First-principles data

Ba8RhAgAu2 (P2/m) by r2SCAN → intraband plasma frequency 1.95 eV, rms electron group velocity at E_F 3.33 ×10⁵ m/s, electrical resistivity times electron MFP 45.2 ×10⁻¹⁶ Ω m², lowest Drude plasma frequency 1.90 eV, max. plasma freq. 2.02 eV, product of bulk resistivity and mean free path (ρ_0λ) along the optimal axis 42.1 ×10⁻¹⁶ Ω m²
LaAuZn (P-6m2) by r2SCAN → intraband plasma frequency 4.65 eV, rms electron group velocity at E_F 4.88 ×10⁵ m/s, electrical resistivity times electron MFP 13.0 ×10⁻¹⁶ Ω m², lowest Drude plasma frequency 3.94 eV, max. plasma freq. 4.97 eV, product of bulk resistivity and mean free path (ρ_0λ) along the optimal axis 12.0 ×10⁻¹⁶ Ω m²
SrCaRh2In4 (Amm2) by r2SCAN → intraband plasma frequency 4.44 eV, rms electron group velocity at E_F 6.20 ×10⁵ m/s, electrical resistivity times electron MFP 16.3 ×10⁻¹⁶ Ω m², lowest Drude plasma frequency 3.30 eV, max. plasma freq. 4.96 eV, product of bulk resistivity and mean free path (ρ_0λ) along the optimal axis 12.4 ×10⁻¹⁶ Ω m²
Y2Co2Ga (Cmmm) by r2SCAN → intraband plasma frequency 3.03 eV, rms electron group velocity at E_F 4.10 ×10⁵ m/s, electrical resistivity times electron MFP 23.3 ×10⁻¹⁶ Ω m², lowest Drude plasma frequency 2.28 eV, max. plasma freq. 3.96 eV, product of bulk resistivity and mean free path (ρ_0λ) along the optimal axis 14.6 ×10⁻¹⁶ Ω m²
LaRhAu (Pmma) by r2SCAN → intraband plasma frequency 3.67 eV, rms electron group velocity at E_F 4.63 ×10⁵ m/s, electrical resistivity times electron MFP 17.8 ×10⁻¹⁶ Ω m², lowest Drude plasma frequency 3.19 eV, max. plasma freq. 4.31 eV, product of bulk resistivity and mean free path (ρ_0λ) along the optimal axis 12.9 ×10⁻¹⁶ Ω m²
V5Rh6Ge (Immm) by r2SCAN → intraband plasma frequency 2.06 eV, rms electron group velocity at E_F 2.62 ×10⁵ m/s, electrical resistivity times electron MFP 32.9 ×10⁻¹⁶ Ω m², lowest Drude plasma frequency 1.40 eV, max. plasma freq. 2.42 eV, product of bulk resistivity and mean free path (ρ_0λ) along the optimal axis 23.2 ×10⁻¹⁶ Ω m²
CoNi2Sn4 (C2/m) by r2SCAN → intraband plasma frequency 4.62 eV, rms electron group velocity at E_F 5.33 ×10⁵ m/s, electrical resistivity times electron MFP 13.0 ×10⁻¹⁶ Ω m², lowest Drude plasma frequency 3.14 eV, max. plasma freq. 5.75 eV, product of bulk resistivity and mean free path (ρ_0λ) along the optimal axis 8.84 ×10⁻¹⁶ Ω m²
CaMg2Au4Al (R-3m) by r2SCAN → intraband plasma frequency 6.02 eV, rms electron group velocity at E_F 9.17 ×10⁵ m/s, electrical resistivity times electron MFP 12.9 ×10⁻¹⁶ Ω m², lowest Drude plasma frequency 5.62 eV, max. plasma freq. 6.21 eV, product of bulk resistivity and mean free path (ρ_0λ) along the optimal axis 12.4 ×10⁻¹⁶ Ω m²